Computed values

Hf2OCl5 in #139
functional: r2SCAN meta-GGA
volume: 27.3 Å³/atom

FeAl5V2 in #65, 5 GPa
functional: r2SCAN meta-GGA
density of states within about 0.2 eV of the Fermi level: 0.290 states/eV per atom
spin polarisation near the Fermi level: -73.85 %
largest spin moment on one atom: 2.815 μB

Ca4Sr2SeTe5 in #12
functional: DFT-LDA
remark: doubtful
electron effective mass: 0.34 m_e

Sn6V2Nb in #21
functional: DFT (PBEsol)
density of states within about 0.2 eV of the Fermi level: 0.643 states/eV per atom
spin polarisation near the Fermi level: 28.85 %
largest spin moment on one atom: 0.589 μB